Computed values

| crystal | symmetry | case | theory | remark | surface energy σ [J/m2] |
|---|---|---|---|---|---|
| ordered HgS0.5Te0.5 | I-42d | (110) surface, 4.4 Å thin film | N12-SX | doubtful: it includes the strain energy of another functional's geometry | 0.1 |